ordered ZnGeSb$_{0.5}$P$_{1.5}$ (C2, #5) by AM05 (remark: doubtful: it includes the strain energy of another functional's geometry) -> E$_{mix}$ (ref. ZnGeP$_{2}$ and ZnGeSb$_{2}$, both I$\bar{4}$2d) 37.26 meV/atom